DFT results

Calculations on the reaction O-AlCl2* + NH3 → O-AlCl(NH2)* + HCl (co-reactant's ligand exchange; following O-H* + AlCl3 → O-AlCl2* + HCl; the grafted Al is bonded to one O and one OH of the surface) on α-cristobalite SiO2(101) with 4.9 single silanols per nm² (1.63 nm² cell) with r2SCAN+rVV10 (remark: this method missed its lab check on barriers; a higher saddle may lie on the way; no saddle was found) yield an activation energy with respect to the adsorbed reactant of 1.70 eV.